{"compound": "amorphous SiO₂ surface with an OH density of 4.1 nm⁻²", "system": "trimethylamine adsorbed, cell footprint 1.45 nm²", "method": "rev-vdW-DF2//r²SCAN+rVV10", "remark": "not checked against measurements; one patch of a glass that a learned potential made; the slab has a lower form", "adsorption energy of the intact molecule, negative when bound [eV]": -1.01}
{"compound": "NH₂/NH-terminated amorphous Si₃N₄ (4.3 NH₂/nm², 4.3 NH/nm²)", "system": "(tert-butylimido)tris(dimethylamido)tantalum adsorbed, cell footprint 1.16 nm²", "method": "ωB97M-V//r²SCAN+rVV10", "remark": "not checked against measurements; crowded by its periodic images; one patch of a glass that a learned potential made; the slab has a lower form", "adsorption energy of the intact molecule, negative when bound [eV]": -1.27}
{"compound": "bare Ru(0001) surface", "system": "tricarbonyl(trimethylenemethane)ruthenium adsorbed on a full inhibitor layer of acetylacetone (enol) (bound by Hacac → C5H7O2* + ½ H2; 2.5 per nm²), less one molecule per cell,, cell footprint 1.57 nm²", "method": "rev-vdW-DF2//r²SCAN+rVV10", "remark": "not checked against measurements; it binds more strongly between the inhibitors", "adsorption energy of the intact molecule, negative when bound [eV]": -0.64}